Computed values

anatase TiO2, N_O–N_O center, charge -1, spin 1/2, about C1 symmetry, nucleus: O with 3 Ti at 1.92 to 2.00 Å, 2.53 Å from the atom with the most spin
functional: r²SCAN on HSE06 geometries
remark: this charge is never the stable one
¹⁷O quadrupole coupling constant: -0.92 MHz
Voronoi spin population of the atom: 0.015 electrons